crystal & case & theory & mean Si–P distance over 4 neighbors of the defect Si atom in a 64-site cell with one k-point [Å] \\
\hline
gallium phosphide (GaP) & Si$_{\mathrm{Ga}}$–Vac$_{\mathrm{Ga}}$ complex, Cs-symmetric defect, net charge -2 & HSE06 at r2SCAN's lattice & 2.280 \\